crystal & space group & system & functional & result \\
\hline
monoclinic VPO4·2H2O & P21/c, no. 14 & - & r2SCAN+U & magnetisation 0.21 T \\
monoclinic In3SnI5 & P21/c, no. 14 & - & r2SCAN+rVV10 & electrons per atom (filled shells, In 5s) 1.9; band centre from the valence band top (filled shells, In 5s) -2.94 eV; electrons per atom (filled shells, In 5p) 1.1; electrons per atom (filled shells, Sn 5s) 2.0; band centre from the valence band top (filled shells, Sn 5s) -5.65 eV; electrons per atom (filled shells, Sn 5p) 1.7 \\
orthorhombic SrNi2Ir & Pmmn, no. 59 & - & r2SCAN & permittivity at 633 nm (ε1) -4.4; permittivity at 633 nm (ε2) 19 \\
monoclinic K2Na2Nd4Nb2O13 & C2/c, no. 15 & - & r2SCAN & electrons per atom (filled shells, K 3p) 6.0; band centre from the valence band top (filled shells, K 3p) -12.44 eV; electrons per atom (filled shells, Nd 5d) 1.2; band centre from the valence band top (filled shells, Nd 5d) -2.04 eV; electrons per atom (filled shells, Nb 4d) 2.6; band centre from the valence band top (filled shells, Nb 4d) -3.33 eV \\
orthorhombic MgPdIr2O6 & Cmmm, no. 65 & - & r2SCAN & sizes of spin moments (with spin-orbit coupling, Ir) 0.29 μB; net spin moment (with spin-orbit coupling) 1.21 μB per formula unit \\
Fr2U3S6 & C2/m & - & r2SCAN+rVV10 & mean Bader charge (Fr) 0.82 e; mean Bader charge (U) 1.99 e; mean Bader charge (S) -1.27 e \\
half-Heusler MgPdSb & F-43m & 121Sb Mössbauer spectrum & r2SCAN & isomer shift against InSb (Sb) 1.10 mm/s; quadrupole coupling (Sb) 0.00 mm/s \\
NaGdCu6O8 & Pm-3 & - & r2SCAN & energy above hull 17 meV/atom; cohesive energy 4.50 eV/atom; density 6.72 g/cm³ \\
MgIn3Sn2 & Cmmm & - & r2SCAN & permittivity at 633 nm (ε1) -40; permittivity at 633 nm (ε2) 21 \\
triclinic KAlAs2O7 & P-1, no. 2 & - & r2SCAN & electrons per atom (filled shells, As 4p) 1.2; band centre from the valence band top (filled shells, As 4p) -4.80 eV; electrons per atom (filled shells, O 2p) 5.0; band centre from the valence band top (filled shells, O 2p) -2.36 eV \\
tetragonal MgNi3Zn2 & P4/mmm, no. 123 & - & r2SCAN & shear modulus 65.1 GPa; Young's modulus 169 GPa; Poisson ratio 0.29; density 7.48 g/cm³; hydrostatic bulk modulus 136 GPa; universal anisotropy index 2.1 \\
Ag2Ga5Al5 & C2/m & - & r2SCAN & mean Bader charge (Ag) -0.83 e; mean Bader charge (Ga) -0.38 e; mean Bader charge (Al) 0.72 e \\